Crystal & System & Functional & Remark & E$_{vac}$ − E$_{VBM}$ [eV] \\
\hline
InGaSSe & sheet, +2% uniaxial strain along a shortest lattice vector, other dimensions held & PBEsol+D3(BJ) & doubtful & 5.76 \\